Calculated properties

Crystal, Case, Functional, Remark, Distance from the projectile to its nearest atom (at 1.3 fs) [Å], Distance from the projectile to its nearest atom (at 11.6 fs) [Å], Distance from the projectile to its nearest atom (at 22.4 fs) [Å], Distance from the projectile to its nearest atom (at 33.6 fs) [Å], Distance from the projectile to its nearest atom (at 46.3 fs) [Å], Distance from the projectile to its nearest atom (at 62.8 fs) [Å]
reconstructed a-SiO2 surface with F, "one impact of a neutral 25 eV Xe atom, incident along the normal, aimed at a point 0.1 Å from the highest Si atom, on a line that passes 0.89 Å from F 0.8 Å above the top and 0.10 Å from Si 0.4 Å below the top, slab at 0 K, depths below the host's highest atom, negative above it", r2SCAN molecular dynamics, "one trajectory, not a mean; a learned potential made the glass", 3.63, 3.03, 2.44, 2.08, 2.37, 2.03